Simulation summary

Task: estimate the sX-LDA result for Pb<sub>3</sub>S<sub>2</sub>Se in C2/c.
Answer: calculated smallest direct gap 0.536 eV

Task: estimate the DFT-r2SCAN result for the (11-20) surface of BaRhTeO6 in P312 (10.5 Å film).
Answer: electron affinity 4.80 eV

Q: What does MS-PBEl give for CuNb<sub>6</sub>AsP in P-6?
A: The energy of formation is -0.40 eV/atom.

Q: What does DFT-HSE06 give for a slab model of the (10-10) surface of InPdPtLa (about 8 Å thick, with Y for the outermost La)?
A: The calculated band gap is 0.00 eV.

Q: What does DFT (LDA) give for chlorine replacing selenium (Cl<sub>Se</sub>) (site 1 of 6) in Mo<sub>3</sub>NbSe<sub>6</sub>Te<sub>2</sub> in P1 (1 in 12)?
A: The density of states within about 0.4 eV of the Fermi level is 0.518 states/eV per atom.

Q: What does DFT-PBEsol give for nickel replacing platinum (Ni<sub>Pt</sub>) in PtTiBa in P4/nmm (1 in 8) (remark: doubtful: it relaxed to a cell whose proportions differ from the given one's by over 8%)?
A: The density of states within about 0.4 eV of the Fermi level is 1.070 states/eV per atom.

Task: estimate the DFT-r2SCAN result for neutral antisite titanium on the palladium sublattice (Ti<sub>Pd</sub>) in BiGaPd<sub>2</sub>Ti<sub>2</sub> in I-42d (24-atom cell) (remark: doubtful: the moment doesn't fit the electron count, so bands are partly filled on this k-mesh).
Answer: net spin moment of the cell 4.332 μB and largest spin moment on one atom 1.246 μB

Task: estimate the DFT-HSE06 result for Au substituting for Cd (site 1 of 2) in Cd3HgS2Te2 in Amm2 (1 in 12).
Answer: calculated gap between filled and empty levels 0.000 eV